Calculated properties

Q: What does rev-vdW-DF2 give for RuCl3 surface species on a RuAl(100) slab with aluminum termination (remark: a bond is so stretched that an adsorbate may be little more than its pieces; some starts fell apart, so it may be short-lived)?
A: The minimum adsorbate–surface Ru–Al distance is 2.46 Å, the shortest Ru(adsorbate)–Ru(surface) bond length is 3.04 Å, the minimum adsorbate–surface Cl–Al distance is 2.27 Å and the r(Ru–Cl) within the adsorbate is 2.39 Å.